First-principles data

compound, symmetry, case, theory, remark, result
C6H6BrN, P21/m, at 1.5 GPa, r²SCAN+rVV10, doubtful, hole eff. mass (directional harmonic avg.) 3.658 m₀
ordered Ba0.25Sr0.75Se0.25Te0.75, Amm2, -1% biaxial strain in the (010) plane, r2SCAN, -, hole eff. mass (directional harmonic avg.) 0.450 m₀; elastic strain energy 2.349 meV/atom; average in-plane stress (tensile positive) -0.988 GPa
BiSbTe3, -, sheet, MS2, -, hole eff. mass (directional harmonic avg.) 0.456 m₀
BaFeSbO6, P312, -, PBEsol, -, hole eff. mass (directional harmonic avg.) 2.879 m₀; largest on-site spin moment 2.264 μB; median ħω of optical transitions 3.509 eV
ordered Cs0.5Na0.5O4Br0.5Cl0.5, R3m, -, r2SCAN, doubtful, hole eff. mass (directional harmonic avg.) 6.047 m₀
SiCl3, R-3, -1.6% biaxial strain in the (0001) plane, r²SCAN+D3(BJ), doubtful, hole eff. mass (directional harmonic avg.) 2.388 m₀
Ba5P2OSe, P4/mmm, -, r2SCAN, -, hole eff. mass (directional harmonic avg.) 0.389 m₀; Hill-averaged shear modulus G_H 23.46 GPa; Hill-averaged Young's modulus 59.10 GPa; C11 85.21 GPa; C12 17.97 GPa
ordered YAgSe0.75S0.25Te, Pm, +3.6% shear strain between [001] and [010], PBEsol, -, hole eff. mass (directional harmonic avg.) 0.584 m₀; elastic strain energy 1.964 meV/atom; shear stress σ_s 0.651 GPa
Na2SeCl2Br4, I4/m, -, TM, doubtful, hole eff. mass (directional harmonic avg.) 1.099 m₀
C18H14O2S2, P-1, -, rev-vdW-DF2, doubtful, hole eff. mass (directional harmonic avg.) 1.528 m₀
C20H14S2, P21/c, at 3 GPa, SCC-DFTB+LJ (tight binding), doubtful, hole eff. mass (directional harmonic avg.) 5.008 m₀
SrSi4O9, C2, -, r2SCAN, doubtful, hole eff. mass (directional harmonic avg.) 2.225 m₀